Computed values

PbZrF6 (Cmme); DFT-PBEsol; E_f: -3.3 eV/atom
In5AlN4As2 (P3m1); OFR2 (remark: doubtful: it includes the strain energy of another functional's geometry); E_f: -0.1 eV/atom
orthorhombic Fe8Mn2Cr2Tm (Immm); DFT-PBE; E_f: 0.0 eV/atom
AgInSiSe4 (I-4); WC; E_f: -0.4 eV/atom
LuAgP2 (P4/nmm); DFT-HSE06; E_f: -0.7 eV/atom
tetragonal Au3Hf5 (P4/mmm); DFT-r2SCAN; E_f: -0.5 eV/atom
monoclinic ZnPbSeTe (P2/m); optPBE-vdW (remark: doubtful: it includes the strain energy of another functional's geometry); E_f: -0.3 eV/atom
trigonal Cu2Mg2Cd3As4 (P-3m1); SevenNet-l3i5 (machine-learned potential); E_f: -0.1 eV/atom
rhombohedral Bi2Te3 (R-3c); DFT-HSE06 (remark: doubtful: it includes the strain energy of another functional's geometry); E_f: -0.2 eV/atom; vs experiment: Bi2Te3 (R-3m): formation enthalpy = -77.4 kJ/mol (298 K)
rhombohedral Hg4Mg3Se7 (R3m), R3m atomic arrangement with 14% mixed pairs; DFT-r2SCAN; E_f: -0.8 eV/atom
tetragonal Al4BP5 (I-4m2); MACE-MPA-0 (machine-learned potential); E_f: -0.4 eV/atom
Ga4NPSb2 (R3m); DFT-r2SCAN; E_f: 0.0 eV/atom
trigonal WVSi2C4 (P3m1); RPA@r2SCAN; E_f: 0.1 eV/atom
tetragonal SnCo2Fe (P4/mmm); DFT (LDA) (remark: doubtful: it relaxed to a cell whose proportions differ from the given one's by over 8%); E_f: 0.0 eV/atom
orthorhombic Sn2MgPbSe4 (Cmmm); r2SCAN+rVV10 (remark: doubtful: it includes the strain energy of another functional's geometry); E_f: -0.7 eV/atom
orthorhombic IrTiSi (Pnma); DFT-PBEsol; E_f: -1.0 eV/atom